| formula | space group | case | theory | result |
|---|---|---|---|---|
| K2AgCoH6 | P-3m1 | - | r²SCAN | CBM effective mass 0.78 m_0 |
| Ta2Sn2S7Se | P3m1 | neutral S-on-Sn antisite (site 2 of 2), 48-atom cell | r2SCAN+D3(BJ) | average DOS within approximately ±0.4 eV of the Fermi level 0.296 states/eV per atom |
| Os$_{2}$B$_{3}$ | P6$_{3}$/mmc | (10$\bar{1}$0) face, film thickness 7.6 Å | PET-MAD-S 1.6 (machine-learned potential) | specific surface energy 2.91 J m-2 |
| Hf$_{5}$RuRh$_{4}$ | - | (110)-cut slab, film thickness ~9 Å | GGA-PBEsol | average DOS within approximately ±0.2 eV of the Fermi level 0.589 states/eV per atom |